La2Fe14B (P42/mnm): theory against experiment

Density. Calculations give 7.43 g/cm³ with r2SCAN meta-GGA. In the lab it is 7.4 g/cm³.